DFT results

YZn2Ga2 (space group I4/mmm) / LDA (remark: doubtful: it includes the strain energy of another functional's geometry) / energy of formation -0.46 eV per atom
Pt2Co5Al7 (space group P2/m) / SevenNet-l3i5 (machine-learned potential) / energy of formation -0.74 eV per atom
hexagonal Mg1 Sn5 (space group P-62m) / r2SCAN / energy of formation 0.16 eV per atom
monoclinic ordered Sr0.5Ca1.5AuZn3 (space group Pm) / PET-OMat-S (machine-learned potential) / energy of formation -0.45 eV per atom
orthorhombic Ge2 Rh6 Sn1 Ti3 (space group Immm) / PET-OMAD-S (machine-learned potential) / energy of formation -0.79 eV per atom
orthorhombic Al6 Co2 Ni3 Ru1 (space group Pmm2) / TM (remark: doubtful: it includes the strain energy of another functional's geometry) / energy of formation -0.64 eV per atom
hexagonal Ir1 La3 Ni2 Zn3 (space group P-6) / PBEsol / energy of formation -0.44 eV per atom
monoclinic ordered Ta2CSe0.5S1.5 (space group Pm) / r2SCAN+D3(BJ) / energy of formation -1.09 eV per atom
tetragonal Nb2 Ta1 W3 (space group P4/mmm) / PET-OMat-S (machine-learned potential) / energy of formation -0.04 eV per atom
monoclinic N2 S1 Te2 Y4 (space group C2/m) / r2SCAN / energy of formation -2.00 eV per atom
tetragonal C1 Ge4 Sn5 (space group I-4) / PBEsol / energy of formation 0.23 eV per atom
hexagonal Bi2 Ca6 Pd1 (space group P-62m) / PET-OMat-S (machine-learned potential) / energy of formation -0.64 eV per atom